| Crystal | Space group | System | Method | Remark | d_min(Ar–Se), q = +2 [Å] |
|---|---|---|---|---|---|
| monoclinic As2Se3 | P21/c, no. 14 | interstitial Ar (Ar_{i}) | DD-RSH-CAM | the guest may have taken a host atom's site | 3.28 |